Co14 Fe1 Ge1 (P4/mmm, tetragonal) by r2SCAN -> modulus of rigidity 77 GPa, elastic modulus (E) 205 GPa
Al1 Mg1 N3 Si1 (Cc, monoclinic) by r2SCAN -> modulus of rigidity 116 GPa, elastic modulus (E) 290 GPa
Mg1 Ni4 O8 (R$\bar{3}$m, rhombohedral) by r2SCAN+U -> modulus of rigidity 74 GPa, elastic modulus (E) 183 GPa
Si1 Ti2 (I4/mcm, tetragonal) by LDA -> modulus of rigidity 109 GPa, elastic modulus (E) 266 GPa